Computed values

CuPbAsO4 (space group P-1), -0.75% biaxial strain in the (001) plane by DFT-r2SCAN -> lowest optical-branch frequency at the BZ center (negative for an imaginary mode) 52.25 cm^-1, mean high-frequency relative permittivity 4.316, directionally averaged long-wavelength refractive index 2.078
trigonal BaSi2 (space group P-3m1), -1.5% biaxial strain in the (0001) plane by DFT-PBEsol -> N(E) within ~0.2 eV of E_F 0.346 states/eV per atom, avg. Fermi velocity v_F 5.960 10⁵ m/s, free-carrier plasma energy averaged over all directions 4.001 eV, basal-plane Drude plasma energy ħω_p 4.245 eV, c-axis Drude plasma frequency 3.463 eV, orientation-averaged ρλ product 21.33 10⁻¹⁶ Ω m²
Ba3Al3Ge2SbO14 (space group P321) by DFT-PBEsol -> m_e* 0.43 mₑ
Sc5Co4Ni (space group P4/mmm, tetragonal), ε = +2.4% along [100], all other strain components zero by DFT (LDA) -> N(E) within ~0.2 eV of E_F 0.665 states/eV per atom, spin polarization near the Fermi level 8.60 %, maximum site-projected spin moment 0.206 μ_B
MgZnGeO4 (space group Imma) by MN15 -> V/N 10.2 Å³/atom
AgTi4 (space group I4/mmm, tetragonal) by vdW-DF3-opt1 -> ΔH_f -0.02 eV atom⁻¹
NbWB2 (space group Amm2, orthorhombic) by DFT-PBEsol -> V/N 10.7 Å³/atom
PbSn2Te2Se (space group C2, monoclinic) by DFT-HSE06 (remark: doubtful: the cells may differ in a second way, such as a distortion that only some of them made, so their differences needn't come from the stated change) -> calculated VBM–CBM gap 0.47 eV
Cu5Al (space group P-62m, hexagonal) by DFT-PBEsol -> N(E) within ~0.2 eV of E_F 0.291 states/eV per atom, free-carrier plasma energy averaged over all directions 7.905 eV, basal-plane Drude plasma energy ħω_p 7.482 eV, c-axis Drude plasma frequency 8.690 eV, orientation-averaged ρλ product 8.072 10⁻¹⁶ Ω m², bulk resistivity × MFP, basal plane 8.888 10⁻¹⁶ Ω m²
TiZn2Si (space group P4/mmm), +2% biaxial strain in the (001) plane, other dimensions held by HSEsol -> calculated VBM–CBM gap 0.00 eV
Al4LaY (space group F-43m, cubic) by DFT-HSE06 -> ΔH_f -0.57 eV atom⁻¹
rock-salt InAs (space group Fm-3m) by DFT-PBEsol -> N(E) within ~0.2 eV of E_F 0.566 states/eV per atom, avg. Fermi velocity v_F 8.433 10⁵ m/s, free-carrier plasma energy averaged over all directions 7.311 eV, orientation-averaged ρλ product 8.897 10⁻¹⁶ Ω m²
Cd2HfO4 (space group C2/m, monoclinic), (001) plane strained biaxially by +0.75% by r2SCAN+rVV10 -> calculated minimum vertical band gap 2.341 eV
Zr2TaNbO8F2 (space group P2), +0.75% biaxial strain in the (001) plane by DFT-HSE06 -> calculated minimum vertical band gap 4.926 eV, ΔE vs. the undeformed cell 1.456 meV atom⁻¹, average in-plane stress (tensile positive) 2.330 GPa
In3Te4 (space group R-3m, rhombohedral) by r2SCAN+D3(BJ) -> N(E) within ~0.2 eV of E_F 0.202 states/eV per atom
MoNi2Al (space group P6_3/mmc, hexagonal) by DFT-PBEsol (remark: doubtful) -> electron-phonon resistivity at 300 K 127.4 uOhm cm
Ca2AuAg (space group Fm-3m, cubic) by DFT (LDA) -> calculated VBM–CBM gap 0.00 eV
NbPt3 (space group Fmmm, orthorhombic) by DFT-r2SCAN -> N(E) within ~0.4 eV of E_F 0.509 states/eV per atom, maximum zone-centre phonon frequency ω_max of the modelled cell 179.5 cm^-1
V2Al3 (space group P-1, triclinic) by WC -> N(E) within ~0.4 eV of E_F 0.488 states/eV per atom
AlGaTe3 (space group Cc), +2% biaxial strain in the (100) plane by DFT (LDA) -> lowest optical-branch frequency at the BZ center (negative for an imaginary mode) 29.09 cm^-1
Sr3As2 (space group P-3m1) by DFT (LDA) -> V/N 30.3 Å³/atom
ScOCl (scandium oxychloride) (space group Pmmn, orthorhombic) by DFT (LDA) -> calculated VBM–CBM gap 4.06 eV
LiAg4F5 (space group I4/m, tetragonal) by DFT-PBEsol (remark: doubtful: the cell is unstable against strain in DFT) -> elastic constant C11 111.6 GPa, elastic constant C12 112.0 GPa, elastic constant C13 57.38 GPa, elastic constant C33 72.41 GPa, elastic constant C44 17.51 GPa
Y2Zr2GeSi (space group P4mm, tetragonal) by AM05 -> N(E) within ~0.2 eV of E_F 0.873 states/eV per atom
YRe2Ga2C (space group P4/mmm) by DFT-HSE06 -> incompressibility 193 GPa
YTeI (space group P4/nmm) by DFT-r2SCAN -> density 5.923 g cm⁻³, average nearest-neighbour interatomic distance 3.110 Å, cell length a 4.841 Å, lattice parameter c 8.216 Å, ⟨d_NN⟩ (I site, 8-fold coordination) 3.334 Å
BaSrSeTe (space group R3m, rhombohedral) by DFT-HSE06 -> calculated VBM–CBM gap 2.45 eV
MnCrB2 (space group Amm2, orthorhombic) by PBEsol+DMFT -> calculated VBM–CBM gap 0.00 eV
SrAlGaB2O7 (space group R3, rhombohedral), (0001) plane strained biaxially by +3% by DFT-HSE06 -> ε_zz (z normal to the (0001) plane) -2.428 %
Zr2N2Se (space group P-3m1, trigonal) by DFT-HSE06 -> calculated minimum vertical band gap 2.503 eV
Sc4InGeC2 (space group P-6m2) by HSE12s -> calculated VBM–CBM gap 0.00 eV
MoRuCoSi3 (space group Pmm2, orthorhombic) by DFT-r2SCAN -> V/N 14.5 Å³/atom